Calculated properties

| formula | system | theory | remark | result |
|---|---|---|---|---|
| breaking of the Ge-O bond by HCl(aq) in germanium silicate modeled as the cluster GeF₃-OSi(OH)₃ | 3 more waters included explicitly, 1 mol dm⁻³ etchant with its components already associated, proceeds associatively | ωB97M-V/C-PCM//B3LYP-D4 | this method missed its lab check; the change with temperature is unreliable | lg(k/s⁻¹) per bond from Eyring theory at 80 °C and c(preassociated etchant) = 1 mol/L 6.6 |
| the aqueous cleavage of the Ge-O bond of Ge(OH)3-OH by F⁻ | 3 further explicit waters, etchant at 1 mol/L, associative path | DLPNO-CCSD(T)/CBS//B3LYP-D4 plus ωB97M-V/SMD solvation | this method missed its lab check | base-10 logarithm of the per-bond Eyring rate in s⁻¹ at 25 °C and an etchant concentration of 1 mol L⁻¹ -0.8 |
| aqueous Al-N scission with HCl as the etching species (Al(OH)₂(H₂O)-NH₂ cluster for AlN) | 3 additional explicit water molecules, 1 M preassociated etchant, incoming ligand binds to the metal first | PBE0-D3(BJ)/SMD//B3LYP-D4 | this method missed its lab check; the change with temperature is unreliable; the metal has fewer neighbors than in many solids, so may react far more easily than its film; the metal may hold too few waters; ωB97M-V's barriers on metals are below measured ones | lg(k/s⁻¹) per bond from Eyring theory at 80 °C and c(preassociated etchant) = 1 mol/L 6.9 |
| aqueous H₂O₂–NH₃ oxidation of the Si–H bond of SiH₂(GeH₃)–H as a molecular model of SiGe | 3 more explicit waters, c(etchant) = 1 mol/L, etchant preassembled, oxidation in multiple steps | PBE0-D3(BJ)/SMD//B3LYP-D4 | this method missed its lab check; the change with temperature is unreliable | lg(k/s⁻¹) per bond from Eyring theory at 80 °C and c(preassociated etchant) = 1 mol/L -2.7 |
| hydrolytic cleavage of the Si-O bond in aqueous Si(CH₃)₂F-OSiH₃ (a cluster representing a low-k OSG dielectric) | in neat water with 3 additional explicit waters, associative route | DLPNO-CCSD(T)/CBS//B3LYP-D4 plus ωB97M-V/SMD solvation | this method missed its lab check; the change with temperature is unreliable | per-bond log10 TST rate (rate in s⁻¹) in water alone at T = 80 °C -4.0; per-bond log10 TST rate (rate in s⁻¹) in water alone at T = 160 °C -2.5 |
| oxidation of the Si-C linkage of Si(OH)₂F-CH₂SiH₃ (a SiC or SiCO cluster model) by H₂O₂ and F⁻ anion in aqueous solution | 3 more explicit waters, c(etchant) = 1 mol/L, etchant preassembled, oxidation in multiple steps | PBE0-D3(BJ)/SMD//B3LYP-D4 | this method missed its lab check; the change with temperature is unreliable | lg(k/s⁻¹) per bond from Eyring theory at 80 °C and c(preassociated etchant) = 1 mol/L -7.3 |
| attack of aqueous HF on SiH(SiH₃)₂–H (molecular model of Si) with Si–H bond rupture | no added explicit waters, c(etchant) = 1 mol dm⁻³, adduct-free direct pathway | r2SCAN-D4/SMD//B3LYP-D4 | this method missed its lab check; the change with temperature is unreliable | base-10 logarithm of the per-bond Eyring rate in s⁻¹ at 80 °C and an etchant concentration of 1 mol L⁻¹ -11.3 |
| Sn silicate Sn-O scission by OH⁻ (SnF₃-OSi(OH)₃ cluster, aqueous phase) | hydrolytic pathway, 1 M etchant, 3 added explicit waters | ωB97M-V/C-PCM//B3LYP-D4 | this method missed its lab check; the change with temperature is unreliable; the metal has fewer neighbors than in many solids, so may react far more easily than its film; the metal may hold too few waters; ωB97M-V's barriers on metals are below measured ones; forms with a further bridge, which can be much lower, were left out | base-10 logarithm of the per-bond Eyring rate in s⁻¹ at 80 °C and an etchant concentration of 1 mol L⁻¹ 5.2 |
| the aqueous cleavage of the Si-Si bond of SiF-Si at a corner of a ten-atom cage cut from silicon and capped with H, as on a (111) face (a cluster model of silicon) by HF2⁻ with NH4⁺ | 3 further explicit waters, etchant at 1 mol/L, its parts already together, associative path | ωB97M-V/C-PCM//B3LYP-D4 | this method missed its lab check; the change with temperature is unreliable | lg(k/s⁻¹) per bond from Eyring theory at 80 °C and c(preassociated etchant) = 1 mol/L -2.6 |
| neutral aqueous hydrolysis of Hf(OH)₃–OHf(OH)₃ (a cluster mimicking HfO₂) at the Hf–O bond | 1 further explicit water, in pure water, hydrolysis | r2SCAN-D4/SMD//B3LYP-D4 | this method missed its lab check; the change with temperature is unreliable; the metal has fewer neighbors than in many solids, so may react far more easily than its film; the metal may hold too few waters; ωB97M-V's barriers on metals are below measured ones; forms with a further bridge, which can be much lower, were left out | per-bond log10 TST rate (rate in s⁻¹) in water alone at T = 80 °C 6.6; per-bond log10 TST rate (rate in s⁻¹) in water alone at T = 160 °C 7.8 |
| aqueous Si-O scission with HF as the etching species (SiF₃-OSi(OH)₃ cluster for SiO₂) | 4 added explicit waters, c(etchant) = 1 mol/L, along the associative path | ωB97M-V/C-PCM//B3LYP-D4 | this method missed its lab check; the change with temperature is unreliable | base-10 logarithm of the per-bond Eyring rate in s⁻¹ at 80 °C and an etchant concentration of 1 mol L⁻¹ 5.8 |
| Si-Si bond cleavage in SiH(SiH₃)₂-SiH₃ (a cluster model of silicon) by HF₂⁻ in aqueous solution | 4 added explicit waters, c(etchant) = 1 mol/L, along the associative path | ωB97M-V/C-PCM//B3LYP-D4 | this method missed its lab check; the change with temperature is unreliable | base-10 logarithm of the per-bond Eyring rate in s⁻¹ at 80 °C and an etchant concentration of 1 mol L⁻¹ -6.7 |
| aqueous-phase oxidation of SiH₂-Si at its Si-Si bond (edge site, H-passivated Si10 cluster, (100) model) by H₂O₂ with HCl | 3 additional explicit water molecules, 1 M preassociated etchant, single-step oxidation | PBE0-D3(BJ)/SMD//B3LYP-D4 | this method missed its lab check; the change with temperature is unreliable | lg(k/s⁻¹) per bond from Eyring theory at 80 °C and c(preassociated etchant) = 1 mol/L -7.5 |
| peracetic-acid-mediated oxidation of the Ge-Ge bond of GeH(GeH₃)(SiH₃)-GeH₃ (cluster model for SiGe) in water | 3 additional explicit water molecules, 1 M etchant, single-step oxidation | PBE0-D3(BJ)/SMD//B3LYP-D4 | this method missed its lab check; B3LYP-D4 and ωB97M-V disagree, so the saddle may be misplaced; ωB97M-V's barriers for Ge and SiGe are far above those from measured etch rates | base-10 logarithm of the per-bond Eyring rate in s⁻¹ at 25 °C and an etchant concentration of 1 mol L⁻¹ -9.9 |
| the aqueous cleavage of the Si-Ge bond of SiH2(OH)-GeH3 (a cluster model of SiGe) by NH2O⁻ | 3 further explicit waters, etchant at 1 mol/L, associative path | r2SCAN-D4/SMD//B3LYP-D4 | this method missed its lab check; the change with temperature is unreliable; ωB97M-V's barriers for Ge and SiGe are far above those from measured etch rates | base-10 logarithm of the per-bond Eyring rate in s⁻¹ at 80 °C and an etchant concentration of 1 mol L⁻¹ 8.1 |
| aqueous Ge-O scission with HCl as the etching species (GeH(SiH₃)₂-OH cluster for SiGe) | 3 more waters included explicitly, 1 mol dm⁻³ etchant with its components already associated, proceeds associatively | r2SCAN-D4/SMD//B3LYP-D4 | this method missed its lab check; the change with temperature is unreliable | lg(k/s⁻¹) per bond from Eyring theory at 80 °C and c(preassociated etchant) = 1 mol/L 8.8 |
| aqueous In(OH)₂(H₂O)-NHIn(OH)₂(H₂O) + HF₂⁻ reaction (In–N cleavage, InN cluster model) | with 3 extra explicit water molecules and 1 M etchant, route where the new group first attaches to the metal | LC-ωPBE-D3(BJ)/SMD//B3LYP-D4 | this method missed its lab check; the change with temperature is unreliable; the metal has fewer neighbors than in many solids, so may react far more easily than its film; the metal may hold too few waters; ωB97M-V's barriers on metals are below measured ones; forms with a further bridge, which can be much lower, were left out | base-10 logarithm of the per-bond Eyring rate in s⁻¹ at 80 °C and an etchant concentration of 1 mol L⁻¹ 3.7 |
| aqueous oxidation of the Si-Si bond of SiF3-SiH2CH3 (a cluster model of carbon-doped silicon) by HO2⁻ | 1 M etchant, +3 explicit H2O, multi-step oxidation | PBE0-D3(BJ)/SMD//B3LYP-D4 | this method missed its lab check; the change with temperature is unreliable; another path, with a much lower barrier, may be taken instead | base-10 logarithm of the per-bond Eyring rate in s⁻¹ at 80 °C and an etchant concentration of 1 mol L⁻¹ 8.0 |
| the aqueous cleavage of the Ti-N bond of Ti(OH)3-NHTi(OH)3 (a cluster model of the oxidised surface of a nitride of Ti) by H3PO4 | 3 further explicit waters, etchant at 1 mol/L, a path on which the metal first binds the new group | LC-ωPBE-D3(BJ)/SMD//B3LYP-D4 | this method missed its lab check; rough, as its top isn't a saddle; the metal has fewer neighbors than in many solids, so may react far more easily than its film; the metal may hold too few waters; ωB97M-V's barriers on metals are below measured ones; forms with a further bridge, which can be much lower, were left out | base-10 logarithm of the per-bond Eyring rate in s⁻¹ at 25 °C and an etchant concentration of 1 mol L⁻¹ 4.9 |
| aqueous cleavage of the Si-Si bond of SiH-Si at a corner of a ten-atom cage cut from silicon and capped with H, as on a (111) face (a cluster model of silicon) by HF with H3O⁺ | direct mechanism with no adduct intermediate, 3 additional explicit waters, preformed etchant complex at 1 mol/L | r2SCAN-D4/SMD//B3LYP-D4 | this method missed its lab check; the change with temperature is unreliable | lg(k/s⁻¹) per bond from Eyring theory at 80 °C and c(preassociated etchant) = 1 mol/L -12.0 |
| aqueous Si-O scission with H₃PO₄ as the etching species (SiF₃-OSi(OH)₃ cluster for SiO₂) | etchant 1 mol dm⁻³, 1 additional explicit solvent water, associative mechanism | ωB97M-V/C-PCM//B3LYP-D4 | this method missed its lab check; the change with temperature is unreliable | base-10 logarithm of the per-bond Eyring rate in s⁻¹ at 80 °C and an etchant concentration of 1 mol L⁻¹ 4.2; base-10 logarithm of the per-bond Eyring rate in s⁻¹ at 160 °C and an etchant concentration of 1 mol L⁻¹ 3.9 |
| aqueous oxidation of the Si-P bond of SiH2(OH)-PH2 (a cluster model of phosphorus-doped silicon) by H2O2 with F⁻ | 3 more explicit waters, c(etchant) = 1 mol/L, etchant preassembled, oxidation in multiple steps | ωB97M-V/C-PCM//B3LYP-D4 | this method missed its lab check; the change with temperature is unreliable | lg(k/s⁻¹) per bond from Eyring theory at 80 °C and c(preassociated etchant) = 1 mol/L 0.3 |
| the aqueous cleavage of the Si-Si bond of Si(SiH3)F2-SiH3 (a cluster model of silicon) by F⁻ | no further explicit waters, etchant at 1 mol/L, associative path | r2SCAN-D4/SMD//B3LYP-D4 | this method missed its lab check; the change with temperature is unreliable; rough, as its top isn't a saddle; with so few waters the barrier may be far off | base-10 logarithm of the per-bond Eyring rate in s⁻¹ at 80 °C and an etchant concentration of 1 mol L⁻¹ 2.4 |
| aqueous Hf–N bond cleavage by HF and H₃O⁺ in the HfF₃-NHHf(OH)₃ cluster model of an oxidized hafnium nitride surface | 3 additional explicit water molecules, 1 M preassociated etchant, incoming ligand binds to the metal first | r2SCAN-D4/SMD//B3LYP-D4 | this method missed its lab check; the change with temperature is unreliable; the metal has fewer neighbors than in many solids, so may react far more easily than its film; the metal may hold too few waters; ωB97M-V's barriers on metals are below measured ones; forms with a further bridge, which can be much lower, were left out | lg(k/s⁻¹) per bond from Eyring theory at 80 °C and c(preassociated etchant) = 1 mol/L 6.2 |
| aqueous oxidation of the Ge-Ge bond of GeH3-GeH3 (a cluster model of germanium) by H2SO5 | 3 additional explicit water molecules, 1 M preassociated etchant, single-step oxidation | PBE0-D3(BJ)/SMD//B3LYP-D4 | this method missed its lab check; the change with temperature is unreliable; B3LYP-D4 and ωB97M-V disagree, so the saddle may be misplaced; ωB97M-V's barriers for Ge and SiGe are far above those from measured etch rates | lg(k/s⁻¹) per bond from Eyring theory at 80 °C and c(preassociated etchant) = 1 mol/L -6.6; lg(k/s⁻¹) per bond from Eyring theory at 130 °C and c(preassociated etchant) = 1 mol/L -5.2 |
| Si–O bond scission in Si(OH)₃-OSiH₃, a molecular model of SiO₂, via acidic hydrolysis with H₃O⁺ in water | 6 added explicit waters, c(etchant) = 1 mol/L, along the associative path | r2SCAN-D4/SMD//B3LYP-D4 | this method missed its lab check; the change with temperature is unreliable; probably too high, as the hydronium must stay beside the bond | base-10 logarithm of the per-bond Eyring rate in s⁻¹ at 80 °C and an etchant concentration of 1 mol L⁻¹ 1.6; base-10 logarithm of the per-bond Eyring rate in s⁻¹ at 160 °C and an etchant concentration of 1 mol L⁻¹ 1.8 |
| aqueous oxidation of the Si-H bond of Si-H on the dimer of a nine-atom cage cut from Si(100) and capped with H (a cluster model of silicon) by H2O2 with HCl | 3 additional explicit water molecules, 1 M preassociated etchant, single-step oxidation | PBE0-D3(BJ)/SMD//B3LYP-D4 | this method missed its lab check; the change with temperature is unreliable | lg(k/s⁻¹) per bond from Eyring theory at 80 °C and c(preassociated etchant) = 1 mol/L -5.1 |
| scission of the B–O bond in the borosilicate glass model cluster B(OH)₂-OSi(OH)₃ by aqueous HF₂⁻ | 6 added explicit waters, c(etchant) = 1 mol/L, along the associative path | LC-ωPBE-D3(BJ)/SMD//B3LYP-D4 | this method missed its lab check; the change with temperature is unreliable | base-10 logarithm of the per-bond Eyring rate in s⁻¹ at 80 °C and an etchant concentration of 1 mol L⁻¹ 6.0 |
| oxidation of the Al–As bond in the AlAs cluster model AlCl₂(H₂O)-AsH₂ by H₂O₂ in aqueous solution | 1 M etchant, +3 explicit H2O, multi-step oxidation | PBE0-D3(BJ)/SMD//B3LYP-D4 | this method missed its lab check; the change with temperature is unreliable; B3LYP-D4 and ωB97M-V disagree, so the saddle may be misplaced; the metal has fewer neighbors than in many solids, so may react far more easily than its film; the metal may hold too few waters; ωB97M-V's barriers on metals are below measured ones | base-10 logarithm of the per-bond Eyring rate in s⁻¹ at 80 °C and an etchant concentration of 1 mol L⁻¹ 2.3 |
| oxidation of the Ge–Ge bond in the Ge model cluster GeH(GeH₃)₂-GeH₃ by aqueous H₂O₂ | 3 additional explicit water molecules, 1 M etchant, single-step oxidation | r2SCAN-D4/SMD//B3LYP-D4 | this method missed its lab check; the change with temperature is unreliable; another saddle is lower in this method; ωB97M-V's barriers for Ge and SiGe are far above those from measured etch rates | base-10 logarithm of the per-bond Eyring rate in s⁻¹ at 80 °C and an etchant concentration of 1 mol L⁻¹ -9.3 |
| In–O bond scission in InCl₂(H₂O)-OIn(OH)₂(H₂O), a molecular model of In₂O₃, via acidic hydrolysis with H₃O⁺ in water | hydrolytic pathway, 1 M etchant, 3 added explicit waters | ωB97M-V/C-PCM//B3LYP-D4 | this method missed its lab check; the change with temperature is unreliable; the metal has fewer neighbors than in many solids, so may react far more easily than its film; the metal may hold too few waters; ωB97M-V's barriers on metals are below measured ones; forms with a further bridge, which can be much lower, were left out | base-10 logarithm of the per-bond Eyring rate in s⁻¹ at 80 °C and an etchant concentration of 1 mol L⁻¹ 4.0; base-10 logarithm of the per-bond Eyring rate in s⁻¹ at 160 °C and an etchant concentration of 1 mol L⁻¹ 5.5 |
| solution-phase oxidation by ClO⁻ of the Si–Si linkage in SiF₃–SiH₃ (a cluster mimicking silicon, with water as solvent) | 1 M etchant, +3 explicit H2O, multi-step oxidation | PBE0-D3(BJ)/SMD//B3LYP-D4 | this method missed its lab check; the change with temperature is unreliable; only the oxidant's O transfer was searched, and its Cl transfer may be much faster | base-10 logarithm of the per-bond Eyring rate in s⁻¹ at 80 °C and an etchant concentration of 1 mol L⁻¹ 4.2 |